Calculated properties

compound  symmetry  system  method  theoretical E_gap [eV]  experiment
CrAs2Se6  R3, no. 146  +1.6% biaxial strain in the (0001) plane  HSEsol  0.00  -
Au5Cu3  I4mm, no. 107  at 8 GPa  HSE03  0.00  -
C10H16N2O8Pd  P1  -  evGW0@PBEsol  5.69  -
V3In  Cmcm, no. 63  -  PBEsol+DMFT  0.00  V3In (A15, Pm-3n): band gap = 0 eV (a metal, no gap)
Mo2Ag3Co3  Amm2, no. 38  +3% uniaxial strain along [010]  GGA-PBEsol  0.00  -
krypton  Fm-3m, no. 225  at 6 GPa  HISS  9.77  Kr (solid) at ambient pressure: band gap = 11.6 eV (between occupied and unoccupied single-particle bands)
CsNbS3  Amm2  -  PBEsol+DMFT  1.21  -
Co2AgCu2  I4mm, no. 107  -  r²SCAN  0.00  -